{"compound": "pristine GaN (10-10) facet", "system": "N atom (bonded to 2 C and Sn, and to Ga of the surface; one of 2 alike) of intact adsorbed Sn(NMe2)4, surface coverage 1.01 nm⁻²", "method": "PBEsol ΔSCF on r²SCAN+rVV10 geometries", "remark": "its lab check passed, but had no case like this", "N 1s core-level binding energy (CLBE, from the surface's pre-adsorption vacuum level, aligned to one measured peak) [eV]": 403.70, "N 1s chemical shift referenced to the substrate's own N 1s line [eV]": 1.62}
{"compound": "pristine tantalum (110) substrate", "system": "N atom (bonded to 5 Ta of the surface) of reacted NF3 (split into N (on Ta) and 3 × F (on Ta)), surface coverage 0.81 nm⁻²", "method": "PBEsol ΔSCF on r²SCAN+rVV10 geometries", "remark": "its lab check passed, but had no case like this; other products may be lower", "BE(N 1s) relative to the Fermi edge with single-line experimental calibration [eV]": 397.59}
{"compound": "hydroxylated monoclinic ZrO2 (-111) facet with 4.5 μ-OH groups per nm²", "system": "N atom (in C4H12HfN2; bonded to 2 C and Hf; accepting an H bond from O) of the adsorbed product of the step O-H* + O-Hf(NMe2)3* → (O)2Hf(NMe2)2* + HNMe2 (earlier: Hf(NMe2)4 binds at O-H and loses NMe2 as HNMe2), surface coverage 0.75 nm⁻²", "method": "PBEsol ΔSCF on r²SCAN+rVV10 geometries", "remark": "its lab check passed, but had no case like this; the product may have lower forms", "N 1s core-level binding energy (CLBE, from the surface's pre-adsorption vacuum level, aligned to one measured peak) [eV]": 402.56}
{"compound": "bare Si(100), with buckled dimers (p(2×2))", "system": "N atom (bonded to 2 C and Ta) of intact adsorbed Ta(NtBu)(NEt2)3, coverage 0.42 per nm²", "method": "r²SCAN ΔSCF on r²SCAN+rVV10 geometries", "remark": "its lab check passed, but had no case like this; at best metastable, as a reacted form is lower", "N 1s core-level binding energy (CLBE, from the surface's pre-adsorption vacuum level, aligned to one measured peak) [eV]": 403.31}
{"compound": "bare Mo(110)", "system": "N atom (bonded to 2 C and Mo, and to Mo of the surface; one of 2 alike) of intact adsorbed Mo(NtBu)2(NMe2)2, coverage 0.65 per nm²", "method": "RPBE ΔSCF on r²SCAN+rVV10 geometries", "remark": "its lab check passed, but had no case like this; at best metastable, as a reacted form is lower", "BE(N 1s) relative to the Fermi edge with single-line experimental calibration [eV]": 398.58}
{"compound": "pristine rhodium (111) substrate", "system": "N atom (bonded to H, and to 3 Rh of the surface) of intact adsorbed NH, surface coverage 1.01 nm⁻²", "method": "RPBE ΔSCF on r²SCAN+rVV10 geometries", "BE(N 1s) relative to the Fermi edge with single-line experimental calibration [eV]": 397.72}
{"compound": "pristine cobalt (0001) substrate", "system": "N atom (in C2H6N; bonded to 2 C, and to 2 Co of the surface) of the adsorbed product of the step Ti(NMe2)4 → Ti(NMe2)3* + NMe2*, surface coverage 1.19 nm⁻²", "method": "PBEsol ΔSCF on r²SCAN+rVV10 geometries", "remark": "its lab check passed, but had no case like this; the product may have lower forms", "BE(N 1s) relative to the Fermi edge with single-line experimental calibration [eV]": 398.24}
{"compound": "bare (0001) β-Si3N4", "system": "N atom (in C6H18N3Ti; bonded to 2 C and Ti, and to Si of the surface; one of 2 alike) of reacted Ti(NMe2)4 (split into C6H18N3Ti (on N and Si) and C2H6N (on Si)), surface coverage 0.67 nm⁻²", "method": "r²SCAN ΔSCF on r²SCAN+rVV10 geometries", "remark": "its lab check passed, but had no case like this; the surface is metastable, as it has a lower form; other products may be lower", "N 1s core-level binding energy (CLBE, from the surface's pre-adsorption vacuum level, aligned to one measured peak) [eV]": 404.47, "N 1s chemical shift referenced to the substrate's own N 1s line [eV]": 1.83, "initial-state component of the N 1s binding energy shift with respect to the substrate line [eV]": 1.72, "ΔBE_final(N 1s) vs. substrate peak [eV]": 0.11}
{"compound": "pristine TiN (100) facet", "system": "surface N atom (bonded to 5 Ti, and to Mo of the adsorbate; level with the adsorbate-free surface's top heavy atom) beside intact adsorbed MoOCl4, surface coverage 0.86 nm⁻²", "method": "RPBE ΔSCF on r²SCAN+rVV10 geometries", "remark": "its lab check passed, but had no case like this; partly dissociated, with a bond stretched by over 18%; may be in another magnetic state", "BE(N 1s) relative to the Fermi edge with single-line experimental calibration [eV]": 397.16, "N 1s chemical shift referenced to the substrate's own N 1s line [eV]": -0.06}
{"compound": "hydroxylated anatase TiO2(001) at a terminal OH coverage of 4.7 nm⁻²", "system": "N atom (bonded to C and N, and to Ti of the surface) of intact adsorbed 1,2,4-triazole, surface coverage 0.78 nm⁻²", "method": "PBEsol ΔSCF on r²SCAN+rVV10 geometries", "remark": "the real surface's full reconstruction is left out", "N 1s core-level binding energy (CLBE, from the surface's pre-adsorption vacuum level, aligned to one measured peak) [eV]": 405.80}
{"compound": "a-InGaZnO4 (6.9 OH/nm²)", "system": "N atom (in C4H13N2OZr; bonded to 2 C and Zr, and to Ga of the surface) of the adsorbed product of the step O-Zr(NMe2)3* + H2O → O-Zr(NMe2)2(OH)* + HNMe2 (earlier: Zr(NMe2)4 binds at O-H and loses NMe2 as HNMe2), surface coverage 0.86 nm⁻²", "method": "r²SCAN ΔSCF on r²SCAN+rVV10 geometries", "remark": "its lab check passed, but had no case like this; one small patch, and a learned potential made the glass; the surface is metastable, as it has a lower form; the product may have lower forms", "N 1s core-level binding energy (CLBE, from the surface's pre-adsorption vacuum level, aligned to one measured peak) [eV]": 403.51}
{"compound": "MIM capacitor with TiN(001) electrodes, amorphous HfO2 and amorphous SiO2 dielectrics and 1.7 added O per nm²", "system": "N atom (bonded to 4 Ti at 2.04 to 2.20 Å and 1 Hf at 2.30 Å; 2.1 Å from the defect's centre; in the electrode's outer plane against the amorphous HfO2) at a Ti vacancy (in the electrode's outer plane against the amorphous HfO2) in a stack", "method": "LAK ΔSCF on r²SCAN geometries", "remark": "atoms' shifts narrowly missed their lab check; one small model of the interface; the stack has a lower, rebuilt form", "N 1s XPS peak position in binding energy (EF = 0, calibrated to one measured peak) [eV]": 396.48, "N 1s BE shift vs. the mean BE inside the defect-free electrode [eV]": -0.64}
{"compound": "a-HfO2 (6.7 F/nm²)", "system": "N atom (bonded to 2 C and Hf; one of 2 alike) of intact adsorbed Hf(NMe2)4, surface coverage 0.84 nm⁻²", "method": "PBEsol ΔSCF on r²SCAN+rVV10 geometries", "remark": "its lab check passed, but had no case like this; one small patch, and a learned potential made the glass; the surface is metastable, as it has a lower form", "N 1s core-level binding energy (CLBE, from the surface's pre-adsorption vacuum level, aligned to one measured peak) [eV]": 403.90}
{"compound": "a-Al2O3 (7.2 OH/nm²)", "system": "N atom (bonded to 2 C and Ta, and to Al of the surface) of intact adsorbed Ta(NMe2)5, surface coverage 0.45 nm⁻²", "method": "PBEsol ΔSCF on r²SCAN+rVV10 geometries", "remark": "its lab check passed, but had no case like this; one small patch, and a learned potential made the glass; the surface is metastable, as it has a lower form; partly dissociated, with a bond stretched by over 18%; at best metastable, as a reacted form is lower; a bond of the surface opens", "N 1s core-level binding energy (CLBE, from the surface's pre-adsorption vacuum level, aligned to one measured peak) [eV]": 403.23}
{"compound": "bare AlN(10-10)", "system": "surface N atom (bonded to 3 Al, and to Ta of the adsorbate; 0.1 Å above the adsorbate-free surface's top heavy atom; one of 2 alike) beside intact adsorbed TaCl5, coverage 1.08 per nm²", "method": "PBEsol ΔSCF on r²SCAN+rVV10 geometries", "remark": "its lab check passed, but had no case like this; partly dissociated, with a bond stretched by over 18%; at best metastable, as a reacted form is lower", "N 1s core-level binding energy (CLBE, from the surface's pre-adsorption vacuum level, aligned to one measured peak) [eV]": 401.88, "N 1s chemical shift referenced to the substrate's own N 1s line [eV]": 0.53}
{"compound": "clean, distorted cubic TaN(100) surface", "system": "surface N atom (bonded to 2 Ta, and to P of the adsorbate; 0.9 Å above the adsorbate-free surface's top heavy atom) beside reacted PCl3 (split into P (on N and Ta) and 3 × Cl (on Ta)), surface coverage 0.65 nm⁻²", "method": "PBEsol ΔSCF on r²SCAN+rVV10 geometries", "remark": "its lab check passed, but had no case like this; the thin slab distorts; the surface is metastable, as it has a lower form; the slab is probably too thin, so it may be 0.4 eV off; other products may be lower", "BE(N 1s) relative to the Fermi edge with single-line experimental calibration [eV]": 397.07, "N 1s chemical shift referenced to the substrate's own N 1s line [eV]": -1.56}
{"compound": "α-cristobalite SiO2 (101) with silanol number αOH = 4.9 nm⁻² (single silanols)", "system": "N atom (in C2H7Cl2HfN2; bonded to H, N and Hf) of the adsorbed product of the step O-HfCl3* + Me2NNH2 → O-HfCl2(NHNMe2)* + HCl (earlier: HfCl4 binds at O-H and loses Cl as HCl), surface coverage 0.61 nm⁻²", "method": "HSE06 ΔSCF on r²SCAN+rVV10 geometries", "remark": "its lab check passed, but had no case like this; the product may have lower forms", "N 1s core-level binding energy (CLBE, from the surface's pre-adsorption vacuum level, aligned to one measured peak) [eV]": 404.12}
{"compound": "clean (010) face of orthorhombic NiSi (Pnma, shortest axis b)", "system": "N atom (in C8H24N4Ta; bonded to 2 C and Ta, and to Si of the surface) of reacted Ta(NMe2)5 (split into C8H24N4Ta (on Ni and Si) and C2H6N (on Ni and Si)), surface coverage 0.44 nm⁻²", "method": "RPBE ΔSCF on r²SCAN+rVV10 geometries", "remark": "its lab check passed, but had no case like this; the thin slab distorts; the surface is metastable, as it has a lower form; other products may be lower", "BE(N 1s) relative to the Fermi edge with single-line experimental calibration [eV]": 399.70}
{"compound": "amorphous SiO2 on amorphous InGaZnO4", "system": "added N atom (bonded to 1 Si at 1.74 Å, 1 Ga at 1.94 Å, 1 Zn at 2.00 Å and 1 In at 2.17 Å; at the interface) at an O vacancy with added N (charge -1; at the interface) in a stack", "method": "PBEsol ΔSCF on HSE06 geometries", "remark": "atoms' shifts narrowly missed their lab check; one small model of the interface; includes a wider rearrangement of the stack", "XPS binding energy of N 1s from the valence-band edge of amorphous InGaZnO4, with single-line calibration to experiment [eV]": 395.55}
{"compound": "hydroxylated bixbyite In2O3(111) substrate with 3.4 × 10¹⁴ bridging OH groups/cm²", "system": "N atom (in C6H18N3Ti; bonded to 2 C and Ti, and to In of the surface; one of 2 alike) of the adsorbed product of the step O-H* + Ti(NMe2)4 → O-Ti(NMe2)3* + HNMe2, surface coverage 0.56 nm⁻²", "method": "HSE06 ΔSCF on r²SCAN+rVV10 geometries", "remark": "its lab check passed, but had no case like this; the product may have lower forms", "N 1s core-level binding energy (CLBE, from the surface's pre-adsorption vacuum level, aligned to one measured peak) [eV]": 402.42}
{"compound": "pristine iridium (111) substrate", "system": "N atom (in C4H12N2Si; bonded to 2 C and Si, and to Ir of the surface) of reacted SiH2(NMe2)2 (split into C4H12N2Si (on Ir) and 2 × H (on Ir)), surface coverage 0.98 nm⁻²", "method": "RPBE ΔSCF on r²SCAN+rVV10 geometries", "remark": "its lab check passed, but had no case like this; other products may be lower", "BE(N 1s) relative to the Fermi edge with single-line experimental calibration [eV]": 398.95}
{"compound": "β-phase Ga2O3 (010) facet with a hydroxyl layer of 5.8 terminally bound and 5.8 bridge-bonded OH per nm²", "system": "N atom (in C6H18N3Ti; bonded to 2 C and Ti; one of 2 alike) of the adsorbed product of the step O-H* + Ti(NMe2)4 → O-Ti(NMe2)3* + HNMe2, surface coverage 0.73 nm⁻²", "method": "HSE06 ΔSCF on r²SCAN+rVV10 geometries", "remark": "its lab check passed, but had no case like this; the product may have lower forms", "N 1s core-level binding energy (CLBE, from the surface's pre-adsorption vacuum level, aligned to one measured peak) [eV]": 402.72}
{"compound": "monoclinic HfO2(010) between TiN(001) electrodes with 3.7 more O per nm²", "system": "N atom (bonded to 5 Ti at 2.04 to 2.10 Å; 2.3 Å from the defect's centre; 2.2 Å into the electrode from the electrode's outer plane) at a Ti vacancy (in the electrode's outer plane) in a stack", "method": "LAK ΔSCF on r²SCAN geometries", "remark": "atoms' shifts narrowly missed their lab check; one small model of the interface; includes a wider rearrangement of the stack; atoms move off their sites", "N 1s XPS peak position in binding energy (EF = 0, calibrated to one measured peak) [eV]": 396.51, "N 1s BE shift vs. the mean BE inside the defect-free electrode [eV]": -0.59}
{"compound": "pristine tungsten (110) substrate", "system": "N atom (in H3N2; bonded to 2 H and N, and to W of the surface) of the adsorbed product of the step N2H4 → NHNH2* + H* (N2H4 dissociates at a bond to H), surface coverage 0.88 nm⁻²", "method": "r²SCAN ΔSCF on r²SCAN+rVV10 geometries", "remark": "its lab check passed, but had no case like this; the product may have lower forms", "BE(N 1s) relative to the Fermi edge with single-line experimental calibration [eV]": 400.62}